Within HSE06, an ordered Ga0.25Al0.75N(110) slab [Pmn21] (GaN termination above AlN, from the bulk band edges) is found to have an electron affinity of 1.74 eV. Within r2SCAN+rVV10 with HSE06 band edges, O on Br's site in ThNBr [P4/nmm] (in the growth that favours it most) is found to have a formation energy with Fermi level at valence band top (charge +1) of 2.01 eV and a formation energy with Fermi level at valence band top (charge -1) of 4.14 eV. Within r2SCAN+rVV10, the (100) surface of Cd2Sn2SbP3 [C2] (ending in half a plane of P over Cd, from the bulk band edges) is found to have an electron affinity of 4.74 eV. Mg migration by the interstitial mechanism in Mg2CdS3 [Fdd2] (charge: 2, path: the easiest) was studied in HSE06 on a learned potential's paths, where its migration barrier equals 0.98 eV. Within r2SCAN with HSE06 band edges, interstitial H in LaY7O12 [C2/c] (in the growth that favours it most) (remark: further charges may be stable) is found to have a formation energy with Fermi level in mid gap of 0.83 eV. a Hg2GeO4(111) slab [Fddd] (Hg termination above O) was studied in r²SCAN, where its filled surface states above valence top equals 0.46 eV and its tensile surface stress averaged over directions equals 0.6 N/m. Within r2SCAN+rVV10, Zr2TaS6 [C2/m] is found to have a nearest neighbours (Ta–S) of 2.46 Å and a nearest neighbours (Zr–S) of 2.54 Å. a BaSrGa2Si2(10-10) slab [P-3m1] (half a plane of BaSr termination above GaSi) was studied in r²SCAN, where its tensile surface stress averaged over directions equals 1.4 N/m. Within r2SCAN+rVV10 with HSE06 band edges, Sb on Te's site in AgIn2SbTe2 [Cmc21] (in the growth that favours it most) is found to have a formation energy with Fermi level at valence band top (charge 0) of 0.30 eV and a formation energy with Fermi level at valence band top (charge -1) of 0.36 eV. a Cu3Au-type Sc3In(111) slab (Sc3In termination above Sc3In) was studied in r²SCAN, where its tensile surface stress averaged over directions equals 0.7 N/m. Within r2SCAN with HSE06 band edges, nitrogen on the oxygen site in orthorhombic ZnTa2O6 (site 8d at 0.24 0.21 0.07) is found to have a unpaired electrons (charge +1) of 2, a unpaired electrons (charge 0) of 1 and a unpaired electrons (charge -1) of 0.00. Within r2SCAN+rVV10 with HSE06 band edges, interstitial H in Cs2RbInP2 [Ibam] (in the growth that favours it most) is found to have a formation energy with Fermi level at valence band top (charge +1) of -0.07 eV and a formation energy with Fermi level at valence band top (charge -1) of 2.19 eV. Mg on Al's site in calcium ferrite-type MgAl2O4 [Pnma] (site 4c at 0.06 0.25 0.38) was studied in r2SCAN with HSE06 band edges (remark: further charges may be stable), where its zero phonon line (electron capture at charge 0) equals 5.60 eV, its relaxation energy (electron capture at charge 0) equals 1.96 eV, its mean phonon energy (electron capture at charge 0) equals 75 meV, its lower bound on the Huang Rhys factor (electron capture at charge 0) equals 26.1, its classical barrier to nonradiative capture (electron capture at charge 0) equals 1.69 eV and its emission peak if radiative (electron capture at charge 0) equals 3.64 eV. Oxygen on the antimony site in InAl2Sb3 [Cc] (site 4a at 0.13 0.09 0.39) was studied in HSE06, where its transition level above valence band (+1/-1) equals 0.60 eV, its transition level below conduction band (+1/-1) equals 1.02 eV, its transition level above valence band (-1/-2) equals 1.59 eV, its transition level below conduction band (-1/-2) equals 0.03 eV, its transition level above valence band (-2/-3) equals 1.59 eV and its transition level below conduction band (-2/-3) equals 0.02 eV. Within r²SCAN, a La2NiPd3Ga2(0001) slab [P3m1] (La termination above Pd, Ga, Pd, La and Pd and, on the other side, Ni termination above Ga) is found to have a mean surface energy of 1.12 J/m² and a mean tensile surface stress averaged over directions of 0.0 N/m. an Ir3Si7(211) slab [Im-3m] (2 Si termination above Ir3Si3, from the bulk band edges) was studied in r²SCAN, where its ionization energy equals 4.63 eV. Within r2SCAN+rVV10, a BaAu2GeTe4(011) slab [I222] (Ba termination above Te and, on the other side, Te termination above Au) is found to have a mean surface energy of 0.52 J/m² and a mean tensile surface stress averaged over directions of 0.2 N/m. Within HSE06, the (100) surface of CdZn3O4 [Pmn21] (ending in CdZnO2 over O, from the bulk band edges) is found to have an electron affinity of 4.41 eV. Within r²SCAN, a neutral copper vacancy defect in CaCuSeF [P4/nmm] (Cu-rich) is found to have a unrelaxed formation energy of 0.17 eV. Lithium on the magnesium site in MgS [F-43m] was studied in r2SCAN with HSE06 band edges, where its unpaired electrons (charge +1) equals 0.00, its unpaired electrons (charge 0) equals 1 and its unpaired electrons (charge -1) equals 0.00. Within r2SCAN with HSE06 band edges, a hydrogen interstitial defect in CoSb2-type RhP2 (remark: further charges may be stable) is found to have an emission width at 300 K (hole capture at charge -1) of 0.29 eV. Within r2SCAN with HSE06 band edges, fluorine on the selenium site in Cu2ZnGeSe2S2 [Pmn21] is found to have a transition level above valence band (+1/-1) of 0.80 eV and a transition level below conduction band (+1/-1) of 0.65 eV. Within HSE06, a MgBeSi2P4(101) slab [I-4] (half a plane of Mg termination above P and Be, from the bulk band edges) is found to have an electron affinity of 3.50 eV. Migration of the helium interstitial in diamond-cubic C (neutral charge state) was studied in r²SCAN, where its migration barrier (in all three dimensions) equals 2.25 eV. Within r2SCAN with HSE06 band edges, Er on Ca's site in K2Ca6Si4O15 [P2/c] (site 4g at 0.49 0.23 0.42, in the growth that favours it most) is found to have a formation energy with Fermi level at valence band top (charge +1) of -3.50 eV and a formation energy with Fermi level at valence band top (charge -1) of 8.81 eV. Within HSE06, fluorine on the oxygen site paired with zinc on the indium site in bixbyite In2O3 [Ia-3] (remark: the host may rearrange around Zn_In(+1)) is found to have a binding energy (positive if they attract) (Fermi level at the host's own trapped hole's level) of -0.07 eV. Nitrogen on the selenium site in CuAlSnSe4 [I-4] was studied in r2SCAN+rVV10 with HSE06 band edges (remark: further charges may be stable), where its transition level above valence band (0/-1) equals 0.58 eV and its transition level below conduction band (0/-1) equals 1.01 eV. A calcium vacancy defect in Sr2CaO3 [P-3m1] was studied in HSE06 (remark: further charges may be stable), where its transition level above valence band (+1/-1) equals 0.57 eV, its transition level below conduction band (+1/-1) equals 4.30 eV, its transition level above valence band (-1/-2) equals 0.92 eV and its transition level below conduction band (-1/-2) equals 3.95 eV. Within r2SCAN+rVV10, InBr3 [R-3] is found to have a calculated least direct gap of 3.21 eV. A zinc-on-beryllium antisite in ZnBeTe2 [Pmn21] (in the growth that favours it most) was studied in r2SCAN+rVV10 with HSE06 band edges, where its formation energy with Fermi level at valence band top (charge 0) equals 0.04 eV. A statistically disordered mixed crystal of Ba0.5Ca0.5WO4 [C2/c] was studied in r²SCAN, where its mean nearest neighbour distances (Ba–O) equals 2.71 Å and its mean nearest neighbour distances (Ca–O) equals 2.53 Å. Within r²SCAN, zirconium on the aluminum site paired with zirconium on the aluminum site in corundum (Al2O3) is found to have a binding energy (positive if they attract) (Zr_Al(+1) + Zr_Al(+1) → Zr_Al–Zr_Al(+2)) of -0.29 eV, a binding energy (positive if they attract) (Zr_Al(0) + Zr_Al(+1) → Zr_Al–Zr_Al(+1)) of 1.04 eV, a binding energy (positive if they attract) (Zr_Al(0) + Zr_Al(0) → Zr_Al–Zr_Al(0)) of 1.67 eV, a binding energy (positive if they attract) (Zr_Al(-1) + Zr_Al(0) → Zr_Al–Zr_Al(-1)) of 2.45 eV and a binding energy (positive if they attract) (Zr_Al(-1) + Zr_Al(-1) → Zr_Al–Zr_Al(-2)) of 2.06 eV.